{"compound": "double perovskite Ba2YSbO6", "space_group": "Fm-3m", "system": "Y on Sb's site", "method": "r²SCAN with HSE06 band edges", "spectral width of the emission at T = 300 K (e⁻ capture, initial q = -1) [eV]": 0.65}
{"compound": "Sc11Nb3O24", "space_group": "P1, No. 1", "system": "O vacancy (VO), site 1a at 0.47 0.15 0.01", "method": "r²SCAN with HSE06 band edges", "remark": "further charges may be stable", "emission FWHM at 300 K for hole capture in charge state +1 [eV]": 0.66}